Simulation summary

Crystal; Symmetry; System; Theory; Remark; Result
uncovered Cu(110) surface; -; reaction NH3 → NH2* + H* (dissociative adsorption), cell cross-section 1.08 nm² parallel to the surface; transition-state theory on RPBE//r²SCAN+rVV10; r2SCAN+rVV10 missed its lab check on barriers; "log10 of the reaction rate per free site in s⁻¹ from the gas at 1 Torr and 200 °C -8.8; log10 of the reaction rate per free site in s⁻¹ from the gas at 1 Torr and 300 °C -6.8; log10 of the reaction rate per free site in s⁻¹ from the gas at 1 Torr and 400 °C -5.3; log₁₀ of the first-order rate constant for reaction from the adsorbed state, in s⁻¹, at 100 °C -6.9; log₁₀ of the first-order rate constant for reaction from the adsorbed state, in s⁻¹, at 200 °C -2.9; log₁₀ of the first-order rate constant for reaction from the adsorbed state, in s⁻¹, at 300 °C -0.3"
cubic diamond (C); -; O at a substitutional site (OC), net magnetization 1 μB (q = +1), 0 μB (q = 0); r2SCAN; "the spin is unsure; may be a broken-symmetry spin state; such values missed their lab check"; "E_rel (q = +1, from the q = 0 geometry) 0.54 eV; S_HR in charge state +1, from the geometry of charge state 0 7.4; effective phonon energy ħΩ in charge state +1, along the +1/0 configuration coordinate 73 meV; E_rel (q = 0, from the q = +1 geometry) 0.87 eV; S_HR in charge state 0, from the geometry of charge state +1 11; effective phonon energy ħΩ in charge state 0, along the +1/0 configuration coordinate 78 meV"
amorphous InGaZnO_x (In/Ga/Zn molar ratio 1/4/1); -; "Ga atom (neighbours O at 1.81, 1.85 and 1.86 Å; H at 1.62 Å; nearest metal Ga at 2.95 Å; 1.62 Å from the defect) at an O vacancy holding two H (charge 0; as two H on metals; the missing O was bonded to 3 Ga and 1 Zn; nearest metals Ga at 1.7 Å, Ga at 2.0 Å, Ga at 2.4 Å, Zn at 2.7 Å and Ga at 3.5 Å)"; HSE06 ΔSCF on r²SCAN geometries; "not checked against measurements; a learned potential made the glass"; E_B(Ga 2p) − ⟨E_B(Ga 2p, defect-free film)⟩ -0.05 eV
2H-MoTe2; P6_3/mmc; K at an interstitial site (K_i), under the most favourable growth conditions for the dopant, Δμ_K = -1.86 eV relative to the elemental phase; r²SCAN+rVV10 with HSE06 band edges + a hydrogenic model with r²SCAN's band mass; "a lower state may be missing; not converged with the cell's size; not checked against measurements"; formation energy at the VBM for charge state 0 3.26 eV
SiH3 on CH3-covered, Si-terminated NbSi2(10-12) (CH3 coverage 7.8 nm⁻²); -; 1.53 nm² of surface per periodic cell; rev-vdW-DF2; "this method missed its lab check on clean surfaces; the surface itself rearranges; the layer rearranges into a higher form than its reference, and a lower one may exist; may include a further rebuilding of the surface"; "reaction energy of formation from gaseous SiH4 and gaseous H2 -0.39 eV; adsorption energy difference from the bare surface (positive if weaker) 0.52 eV"
ZrO2 (polar orthorhombic Pca2₁) doped with La on 6.25% of the cation sublattice and charge-balanced by vacancies on 1.56% of O sites; -; ε_xx = ε_yy = -3% referred to the polar phase's (001) plane, this phase's own lowest-energy orientation, one SQS realization, Zr30La2O63; r2SCAN; not checked against measurements; calculated VBM–CBM gap (counting any defect levels) 4.00 eV
dimer-reconstructed (100) face of Si0.5Ge0.5 with OH bound to each dimer's silicon atom and H to its germanium partner, alternating sides along the row; -; etch step (*GeH)(*Si)2Si(OH) + HF(g) + H2O(g) → (*GeH)(*Si)SiF(OH) + *SiH + H2O(g) (HF breaking the Si-Si back bond, with H2O as the proton's relay), Si site, nearest neighbors before the step: O 1.66 Å, Si 2.35 Å, Si 2.36 Å, Ge 2.47 Å, bond broken: 2.35 Å, cell area: 1.22 nm²; r²SCAN+rVV10; "one random arrangement of the alloy; other bonds change too"; "equilibrium length of the product's new Si-F bond 1.61 Å; equilibrium length of the product's new Si-H bond 1.48 Å"
baddeleyite (ZrO2); -; N–Mg defect pair (NO–MgZr), charge +2, at a 3-fold site of O, C1 symmetry, local vibrational mode: the highest of 2, mainly a stretch of O-N; PBEsol at r²SCAN's lattice; its lab check passed, but had no case like this; harmonic vibrational frequency 1159 cm^-1
wurtzite AlN; P63mc; Mg on Al's site next to Si on Al's site, charge 0, atom: N with 1 Si at 1.73 Å, 2 Al at 1.89 to 1.91 Å and 1 Mg at 2.07 Å, 1.7 Å from the defect; r²SCAN ΔSCF; such values missed their lab check; "N 1s binding energy shift with respect to the pristine bulk 0.17 eV; initial-state contribution to the N 1s core-level shift relative to the perfect crystal 0.14 eV; core-hole screening component of the nitrogen 1s XPS chemical shift vs. the defect-free crystal 0.03 eV"
β-Ga2O3; -; Na incorporated on the Ga sublattice (NaGa), Ga site with O coordination number 6 and average bond distance 2.00 Å, supercell moment 0 μB for charge 0, 1 μB for charge -1; HISS; "a lower electronic state was found; one vibration describes it poorly; the host also self-traps holes; from an extrapolated curve; such barriers missed their lab check, and real ones can be far lower"; Marcus barrier for hole capture in charge state -1 0.33 eV
extra Mg atom in H-free amorphous silicon oxycarbide with 9% C; -; Fermi energy at midgap; r2SCAN; "not checked against measurements; the glass is a bond-switching model; no lower charge was tried"; most stable charge state 0.00 e
gas-phase oxidative addition Rh(C2H4)(acac) + HF -> RhH(C2H4)(acac)F (acac = acetylacetonate); -; acac: acetylacetonate; transition-state theory with Eckart tunneling on ωB97M-V//ωB97X-D3(BJ); "this method missed its lab check on rates; may be far slower at low pressure"; "log₁₀ of the rate coefficient in cm³ molecule⁻¹ s⁻¹ at 100 °C in the high-pressure limit -15.4; log₁₀ of the rate coefficient in cm³ molecule⁻¹ s⁻¹ at 200 °C in the high-pressure limit -14.9; log₁₀ of the rate coefficient in cm³ molecule⁻¹ s⁻¹ at 300 °C in the high-pressure limit -14.6; log₁₀ of the rate coefficient in cm³ molecule⁻¹ s⁻¹ at 400 °C in the high-pressure limit -14.3"
Si(100)-(2×1):F with one F on each dimer atom; -; "etch step F(g) → F (on the site's own Si), with the surface's Ge-Si (the named bond) parted (the first reaction of F• near the Si-Ge back bond of (*Ge)2(*SiF)SiF; Ge in place of two of the site's Si neighbours), simulation cell with a 1.18 nm² cross-section parallel to the surface"; HSE06-D3(BJ)//r²SCAN+rVV10; "not checked against measurements; its electronic state is in doubt"; ΔE from the separated reactants to the product -3.62 eV
C1 Nb1; Fm-3m; vacancy-mediated migration of Bi, Nb-site substitutional–vacancy pair, vacancy also on the Nb site; RPBE on r²SCAN geometries; "not checked against measurements; the ideal crystal is unstable in this method; the host rearranges differently round the pair and the lone vacancy"; solute–vacancy binding energy (positive = attractive) 0.45 eV
rearranged a-Si3N4 + F + NH system; -; one impact of a neutral 15 eV Ar atom, incident along the surface normal, on a trajectory passing 1.77 Å from the H atom 0.7 Å above the top and 1.30 Å from the N atom at the top, substrate at 0 K, at the moment of maximum force on the projectile; r²SCAN+rVV10 on r²SCAN geometries; "not checked against measurements; one trajectory, not a mean; a learned potential made the glass"; potential energy referenced to the undisturbed surface and a distant projectile 7.72 eV
the aqueous oxidation of the Si-Si bond of SiH(OH)-Si on an edge of a ten-atom cage cut from silicon and capped with H, as on a (100) face (a cluster model of silicon) by ClO⁻; -; 3 further explicit waters, etchant at 1 mol/L, an alternative to the lowest path found, multistep oxidation; ωB97M-V/SMD//B3LYP-D4; "this method missed its lab check; only the oxidant's O transfer was searched, and its Cl transfer may be much faster"; Gibbs energy of activation at 25 °C taken as the largest increase from the reactants or any preceding minimum 58.0 kJ/mol